Calculated properties

compound  symmetry  theory  result
La3ZrSb5  P63/mcm  r²SCAN+rVV10  states at Fermi level with spin-orbit coupling 0.33 per eV per atom
Sc4Bi2O  I4/mmm  r2SCAN  states at Fermi level with spin-orbit coupling 0.52 per eV per atom
Pt2InBi  P-6m2  r2SCAN  states at Fermi level with spin-orbit coupling 0.46 per eV per atom
AlZrIr$_{2}$  I4/mmm  r2SCAN  states at Fermi level with spin-orbit coupling 0.22 per eV per atom; cohesive energy with spin-orbit coupling 6.47 eV/atom